DFT results

[PBEsol+D3(BJ)-ATM] tetragonal Np-Rh-In compound Np2Rh2In (#127): computed band gap = 0.00 eV
[HSE06+D3(BJ)] monoclinic VHf2S3Se3 (#8) (remark: doubtful): computed band gap = 0.38 eV
[r2SCAN meta-GGA] Au2Zn2In (P4/mbm), (100) surface, 3.9 Å film: computed band gap = 0.00 eV
[HISS] beryllium zinc telluride BeZn2Te3, film with its surfaces parallel to the (100) planes, approximately 8 Å thick, {110} in cubic notation: computed band gap = 3.01 eV
[DFT-LDA] Bi3Te4 (R-3m): computed band gap = 0.00 eV
[HSE03+SOC] ReSeTe (F-43m), (001) surface, 10.2 Å film: computed band gap = 0.00 eV
[HISS] hexagonal yttrium niobium boride YNb2B6 (#191), (10-10) facet, 18.8 Å thick: computed band gap = 0.00 eV
[HSE06 hybrid DFT] La3Ga2Ge4 (C2/m), (001) surface, 8.5 Å film: computed band gap = 0.00 eV